{"compound": "BiLiO₂", "space_group": "No. 72", "method": "r²SCAN+D4", "remark": "or more", "heaviest principal electron mass [m_e]": 50}
{"compound": "PtNa₃H₃Cl", "space_group": "No. 47", "method": "r²SCAN", "heat of formation [eV per atom]": -0.80}
{"compound": "Cs₂MgC₂O₆", "space_group": "No. 166", "method": "r²SCAN", "net magnetization [Bohr magnetons per atom]": 0.00}
{"compound": "TlAlO2", "space_group": "R32", "method": "r²SCAN", "electronic contribution to the dielectric constant": 4.91, "frequency of the lowest Γ-point optical mode [cm-1]": 65, "highest zone-centre phonon wavenumber with the longitudinal-optical (LO) correction [cm-1]": 911}